LiCaAs (space group Pnma) by r2SCAN → density of states effective mass for electrons 1.4 m_0, effective density of states in the conduction band at 300 K 4.2e+19 per cm³, gap to the next-higher conduction band 0.00 eV, effective mass (holes) 0.44 m_0, hole density-of-states effective mass 0.51 m_0, NV (300 K) 9.2e+18 per cm³
BaCoIn6 (space group #123) by r2SCAN → In 5p orbital occupancy per atom 2.2, occupied In 5p band center relative to the Fermi level -3.08 eV
Bi2La2Rh3 (space group #199) by r2SCAN → electronic density of states N(EF) with SO coupling 0.45 per eV per atom
Ni5Cu2Zn (space group I4/mmm) by r2SCAN → ε″ (interband, 3 eV) 10, ε″ (interband, 5 eV) 7.2
Hg3FeO2F6 (space group R-3m) by r2SCAN+U+rVV10 → second-order elastic constant C11 140 GPa, second-order elastic constant C12 82.6 GPa, second-order elastic constant C13 47.6 GPa, second-order elastic constant C33 114 GPa, second-order elastic constant C44 13.3 GPa, second-order elastic constant C14 1.5 GPa
CaGe2Rh (space group #71) by r2SCAN → mean Bader charge on calcium atoms 1.40 e, mean Bader charge on rhodium atoms -0.93 e, mean Bader charge on germanium atoms -0.24 e
C6H8Cl2CuN4 (space group #2) by r2SCAN+rVV10 → second-order elastic constant C45 -0.8 GPa, second-order elastic constant C46 -0.7 GPa, second-order elastic constant C56 -0.5 GPa
CeFeRhSi2 (space group #119) by r2SCAN → Rh 4d orbital occupancy per atom 8.3, occupied Rh 4d band center relative to the Fermi level -3.38 eV, Si 3p orbital occupancy per atom 2.8, occupied Si 3p band center relative to the Fermi level -3.40 eV
CuMn3Ni12 (space group #123) by r2SCAN → Cu magnetic moment 0.06 μB
MoNb3Te8 (space group #6) by HSE06 → largest absolute integrated magnetization in any Nb atomic sphere 0.66 μB, largest absolute integrated magnetization in any Mo atomic sphere 0.50 μB
AlB2-type B2Mg (space group #191) by r2SCAN → worst-axis ρ0λ 11.2 ×10⁻¹⁶ Ω m²
BaSrRuO4 (space group I4mm) by r2SCAN → avg. Bader vol. (Ba) 22.0 Å³, avg. Bader vol. (Sr) 16.8 Å³, avg. Bader vol. (Ru) 10.4 Å³, avg. Bader vol. (O) 13.1 Å³